Calculated properties

DFT-r2SCAN gives an In atom (neighbours O at 2.12, 2.15, 2.19, 2.26 and 2.32 Å; nearest metal Zn at 3.04 Å; 2.18 Å from the defect) with the most spin in its sphere at an O vacancy (charge +1; the missing O was bonded to 2 In and 3 Zn; nearest metals Zn at 1.9 Å, In at 2.2 Å, Zn at 2.4 Å, Zn at 2.6 Å and In at 2.6 Å) in amorphous In-Zn mixed oxide with a molar In-to-Zn ratio of 1:1 (remark: a learned potential made the glass; it may ionize in a larger cell; this form is never the stable one in HSE06) a net s spin on the atom (in its PAW sphere) of 0.058 electrons, a net p spin on the atom (in its PAW sphere) of 0.048 electrons and a net d spin on the atom (in its PAW sphere) of 0.009 electrons.
BEEF-vdW on rev-vdW-DF2 geometries predicts that an ordered monolayer of the sulfonic acid C4H10O3S (R-SO3H → RSO3* + ½ H2, R = butyl) on pristine Mo(110) (remark: not checked against measurements; a small difference, which magnifies errors) has a reaction energy per added molecule (on going from 3.58 to 4.09 per nm², negative if favourable) of -2.9 eV and a reaction energy per added molecule (on going from 4.09 to 4.77 per nm², negative if favourable) of -1.6 eV.